[G0W0@ωB97X-D3(BJ)//ωB97X-D3(BJ)] gaseous AuCl(C2H4), name: chloro(ethylene)gold (remark: not checked against measurements): binding energy of occupied level 1, counted from the highest, with levels of like energy grouped = 9.8 eV, binding energy of occupied level 2, counted from the highest, with levels of like energy grouped = 10.0 eV, binding energy of occupied level 3, counted from the highest, with levels of like energy grouped = 10.4 eV, binding energy of occupied level 4, counted from the highest, with levels of like energy grouped = 11.4 eV, binding energy of occupied level 5, counted from the highest, with levels of like energy grouped = 11.6 eV, binding energy of occupied level 6, counted from the highest, with levels of like energy grouped = 11.9 eV
[RPBE-D3//r2SCAN+rVV10] OH adsorbed on bare amorphous HfO2, coverage 0.84 per nm², intact (remark: not checked against measurements; one small patch, and a learned potential made the glass): Ead (negative values indicate attraction to the surface) = -1.83 eV
[rev-vdW-DF2] H₂* dissociation to 2 H* on Ir(111) pre-covered with 5.8 N atoms/nm², cell cross-section 1.03 nm^2 (remark: this method missed its lab check on clean surfaces' barriers; a stray imaginary mode, so a lower structure may lie near; the saddle is mainly another motion than the bond's breaking): activation barrier relative to the adsorbed reactant = 0.02 eV
[r2SCAN+rVV10] titanium-doped tetragonal-phase Hf₀.₇₅Zr₀.₂₅O₂ (P42/nmc), doping level 6.25% of cation sites, stress-free, Hf₂₃Zr₇Ti₂O₆₄ SQS supercell, one configuration: effective CN of O = 3.1, average first-shell bond length of O = 2.112 angstrom
[r2SCAN+rVV10] O vacancy near the interface of SiO₂ on polar Al₀.₂₅Ga₀.₇₅N surfaces, 5.9 Å into the amorphous SiO2 from interface 1, the metal face, (0001), of Al0.25Ga0.75N against SiO2, total charge 0, reaction: among the atoms of Si-Si + a free H atom, a step that forms Si-H (remark: one path at one site in one model; the start was held apart, and is no minimum; not checked against measurements): total-energy change from initial to final state = -3.07 eV
[r2SCAN+rVV10 with PBEsol's Born charges and ε∞] 8-formula-unit BaZrO₃ perovskite supercell with 1 Mg substituted for Ba, stress-free, space group Amm2, pseudocubic axes a ≤ b ≤ c, single domain at 0 K and fixed strain (remark: not checked against measurements; the cell is polar, so this may be a frozen ferroelectric's response): relative permittivity εr in the a direction from the D–E chord between ±1 MV/cm = 33.8, field-induced polarization along a at 1 MV/cm = 2.90 μC cm⁻², energy storage density at 1 MV/cm along the a axis = 1.44 J/cm³
[r2SCAN-D4//ωB97X-D3(BJ)] gas-phase ion-pair formation e⁻ + RhCp(vtms)(CO) → RhCp(vtms)⁻ (rearranged) + CO⁺ + e⁻, vtms: vinyltrimethylsilane (remark: not checked against measurements): thermodynamic threshold energy at 0 K = 14.83 eV
[r²SCAN] amorphous In-Ga-Zn oxide (In:Ga:Zn = 5:1:3), Zn atom (bonded to 5 O; 2.83 Å from the defect) at interstitial H (charge -1; as a hydroxyl; nearest metals In at 2.5 Å, In at 2.5 Å, Zn at 2.5 Å, In at 2.6 Å and In at 2.7 Å) (remark: such values missed their lab check; a learned potential made the glass; it may ionize in a larger cell; metals trap two of the electrons, and in HSE06 such forms are almost never as stable as charge +1; includes a lasting rearrangement of the glass): ⁶⁷Zn quadrupolar coupling constant C_Q = 6.7 MHz, asymmetry parameter η of the electric field gradient tensor = 0.76
[harmonic transition-state theory on RPBE//rev-vdW-DF2] CH₃CHCH₂* → CH₂CHCH₂* + H* on θ-CuAl₂(101) (Al/Cu-terminated) (remark: the reactant is unbound in this method, so this means little): log10(kf/s⁻¹) at 200 °C = 8.5, log10(kf/s⁻¹) at 300 °C = 9.4, log10(kf/s⁻¹) at 400 °C = 10.1
[r²SCAN] non-crystalline Ga-Zn oxide of metal composition Ga:Zn = 5:1, Ga atom (bonded to 4 O; 3.02 Å from the defect) at interstitial H (charge +1; as a hydroxyl; nearest metals Ga at 2.4 Å, Ga at 2.4 Å, Ga at 2.8 Å, Ga at 3.0 Å and Ga at 3.1 Å) (remark: such values missed their lab check; a learned potential made the glass; the sign means little, as η is near 1): ⁷¹Ga NMR quadrupolar coupling parameter C_Q = 18.0 MHz, asymmetry parameter η of the electric field gradient tensor = 0.98
[r2SCAN-D4/SMD//B3LYP-D4] wet-etch scission of the Si-N bond in the silicon oxynitride cluster Si(OSiH₃)(NH₂)₂-NHSiH₃ by HF plus HCl, associative route in 1 M pre-associated etchant with 3 extra explicit solvent waters, an alternative to the lowest-lying route located (remark: this method missed its lab check; ωB97M-V's Si-N barriers are far below those from measured etch rates): effective activation Gibbs energy at 25 °C (maximum rise above the lowest preceding minimum, reactants included) = 30.4 kJ mol⁻¹
[HSE06 on r2SCAN geometries] a-In–Ga–Zn–O with cation ratio In:Ga:Zn = 3:1:2, metal atom (of those within 4 Å) whose 1s level changes most at interstitial H (charge +1) (remark: such values missed their lab check; a learned potential made the glass; some sites include a lasting rearrangement of the glass): zinc-67 quadrupolar coupling magnitude C_Q averaged across 11 sites where the atom is zinc = 22.5 MHz, 11-site minimum of the magnitude of C_Q = eQV_zz/h for Zn-67 where the atom in question is Zn = 8.0 MHz, maximum magnitude of the ⁶⁷Zn quadrupolar coupling constant C_Q over 11 sites where that atom is Zn = 27.8 MHz, 1σ variation over 11 Zn sites in the unsigned ⁶⁷Zn NMR quadrupolar coupling C_Q = 5.9 MHz, average absolute quadrupolar coupling constant C_Q of Zn-67, 7 sites bonded to 4 O = 24.6 MHz, average absolute quadrupolar coupling constant C_Q of Zn-67, 4 sites bonded to 5 O = 18.9 MHz
[r2SCAN on r2SCAN+rVV10 geometries] amorphous-phase GeS₂, reaction S-S + CH3OH → S-OCH3 + H-S of one molecule with one S-S bond, one bond chosen as typical (2.05 Å), attacked S coordinated by 1 S and 1 Ge, leaving S by 1 S and 1 Ge, angle to the bond 101° (remark: barely checked against measurements; a learned potential made the glass; probably about 0.2 eV too low, to judge by coupled cluster on molecules; the highest of 2 saddles): energy of the activated complex relative to the free gas and the bare glass = 2.80 eV, ΔE‡ relative to the molecule's lowest minimum beside the bond = 2.72 eV
[HSE06] Cl on O's site in amorphous In-Ga-Zn oxide (In:Ga:Zn = 1:3:2), at an O site originally bonded to Ga at 1.82 Å, Zn at 1.99 Å, Zn at 2.00 Å, Zn at 2.02 Å (remark: a learned potential made the glass; not checked against measurements; one site in one model): Fermi level, counted upwards from the conduction band minimum, at which the ion takes two electrons and parts into a neutral O vacancy and a distant ion (charge +1) = -0.08 eV
[optB88-vdW//rev-vdW-DF2] adsorbed CH₃C(O)CHC(CH₂)O → adsorbed CH₃CCHC(CH₂)O + adsorbed O on η2-CuAl(001) with Al/Cu termination, lattice axes labelled so that b < c < a (remark: the same calculation in rev-vdW-DF2 missed its lab check): activation barrier relative to the adsorbed reactant = 1.32 eV
[r2SCAN+rVV10] α-cristobalite SiO2(101) with 4.9 F per nm², Zr atom (bonded to 4 N, and to F of the surface) of intact adsorbed Zr(NMe2)4, coverage 0.61 per nm² (remark: at best metastable, as a reacted form is lower): d_min(Zr–N) = 2.03 angstrom, longest Zr–N bond length = 2.33 angstrom, Zr–F bond length to the surface = 2.28 angstrom, perpendicular height above the outermost heavy atom of the adsorbate-free substrate = 1.7 angstrom
[HISS] germanium dangling bond with two Ge neighbors and one O neighbor, near the interface between Ge(001) and SiO₂, 0.6 Å into the Ge from interface 1, total charge 0, reaction: Ge• + HCl → Ge-Cl + H (remark: one path at one site in one model; the released atom ends up bonded, not free; an end point may not be fully relaxed; may include a change elsewhere in the stack; not checked against measurements): final-state energy relative to the isolated neutral dangling bond and gas-phase HCl = 1.18 eV
[LAK on r2SCAN geometries] a-In–Ga–Zn–O with cation ratio In:Ga:Zn = 1:1:2, O atom (bonded to 1 Ga and 2 Zn; 2.07 Å from the defect) at interstitial H (charge +1; as a hydroxyl; nearest metals Ga at 2.4 Å, Zn at 2.5 Å, Ga at 2.7 Å, Zn at 2.8 Å and In at 2.9 Å) (remark: such values missed their lab check; a learned potential made the glass): ¹⁷O C_Q = 3.28 MHz
[B3LYP-D4/C-PCM] first intermediate in the aqueous cleavage of the B-N bond of B(NH2)(OH)-NHB(NH2)2 (a cluster model of boron nitride) by water (helped by H3PO4), 3 further explicit waters, etchant at 1 mol/L, associative path; at this point: adduct: B-N bond distance (bond to the leaving group) = 1.500 angstrom
[DD-r2SCAN] 4H-carborundum, Be-Sc pair (Be_Si–Sc_Si), ground-state configuration in each charge state (remark: not checked against measurements): relaxation volume in charge state 0 = 7.0 Å^3, formation energy sensitivity to equibiaxial tensile strain in the (001) plane for the defect with charge 0, ∂E_form/∂ε = -163 meV/%, dE_f/dε for uniaxial stress ∥ [100] (ε > 0 in tension, q = 0, min. over orientations) = -139 meV/%, dE_f/dε for uniaxial stress ∥ [100] (ε > 0 in tension, q = 0, max. over orientations) = 78 meV/%
[r2SCAN + Boltzmann transport] Cu2 La1 Si2 (No. 139) (remark: this method missed its lab check): phonon-limited electrical resistivity along a at 673 K = 31.2 uOhm cm, electron-phonon resistivity at 673 K along [001] = 29.4 uOhm cm, orientationally averaged phonon-limited resistivity at 673 K = 30.6 uOhm cm
[r²SCAN] Zr-site Ag in amorphous ZrB₂, avg. over sites (remark: not checked against measurements; a learned potential made the glass; some hops end in hardly any well; sites were chosen for an easy hop of the host's atom): activation barrier for a jump into an adjacent vacant Zr site = 0.36 eV
[DD-PBE0 on HSE06 geometries] ZrSiO4 (I41/amd), vacancy of O next to a vacancy of O, charge -1, spin 1/2, about C2 symmetry, nucleus: O with 1 Si at 1.62 Å and 2 Zr at 2.12 to 2.32 Å, 2.32 Å from the atom with the most spin, mean of 2 alike (remark: this charge is never the stable one): isotropic hyperfine interaction with the oxygen-17 nucleus = -1.65 MHz, anisotropic part b of the ¹⁷O hyperfine interaction (A∥ = a_iso + 2b) = -1.40 MHz, e²qQ/h for ¹⁷O = -2.89 MHz, spin-up minus spin-down electron count in the atom's Voronoi cell = 0.017 electrons
[r²SCAN] H diffusion along the Σ5 (001) twist GB in fcc Rh (remark: this method missed its lab check): sum of migration energy along [310] and any defect formation energy = 0.25 eV, sum of migration energy along [-130] and any defect formation energy = 0.26 eV, activation energy in the easiest direction minus the bulk value = -0.12 eV, activation enthalpy of s·δ·Dgb relative to volume diffusion, lowest-energy direction = -0.42 eV